Simulation summary

[rev-vdW-DF2] uncoated wurtzite-phase ZnO (10-10), ordered monolayer of the amine C18H39N (R-NH2 → RNH2*, R = octadecyl), surface density 2.98 molecules per nm², 1 in each cell (remark: this kind of calculation missed its lab check): monolayer thickness (top atom of the uncoated surface to top atom of the molecules, excluding H) = 13.2 Å
[rev-vdW-DF2] bare NiAl(110) surface, ordered monolayer of the amine C4H11N (R-NH2 → RNH2*, R = butyl), surface density 3.46 molecules per nm², 2 in each cell (remark: this kind of calculation missed its lab check): monolayer thickness (top atom of the uncoated surface to top atom of the molecules, excluding H) = 4.8 Å
[rev-vdW-DF2] bare Ag(111), ordered monolayer of the alkyne C20H38 (R-C≡CH → RCC* + ½ H2, R = octadecyl), 5.56 molecules per nm², 2 per cell (remark: this kind of calculation missed its lab check): monolayer thickness (top atom of the uncoated surface to top atom of the molecules, excluding H) = 24.3 Å
[rev-vdW-DF2] uncoated rutile-phase TiO2(110), ordered monolayer of the phosphonic acid C7H9O3P (R-PO(OH)2 → RPO3H* + H*, R = benzyl, H* on a surface anion), surface density 5.23 molecules per nm², 2 in each cell (remark: this kind of calculation missed its lab check; sensitive to the slab's thickness; not every molecule is bonded to the surface; protons moved, so the layer isn't quite the equation's product): monolayer thickness (top atom of the uncoated surface to top atom of the molecules, excluding H) = 8.0 Å